Calculated properties

PET-OMat-S (machine-learned potential) gives a neutral Zr-site vacancy (3-fold site) in Zr2S3Te (P3m1) (24-atom cell, from the pure elements) (remark: doubtful: it includes the strain energy of another functional's geometry) a formation energy of 3.51 eV.
DFT-PBE gives a Sn-on-Ge substitution (site 4 of 8) in Ge4Si3 (Cm) (1 in 24) a substitution energy of 0.34 eV.
SevenNet-l3i5+D3(BJ) (machine-learned potential) gives YTaCl8 (P2) a volume of 28.2 Å³ per atom.
DFT-PBEsol gives NaLaHfZrO6 (Cm) a mean distance from Zr to its 6 nearest neighbours of 2.089 Å and a mean distance from Hf to its 6 nearest neighbours of 2.076 Å.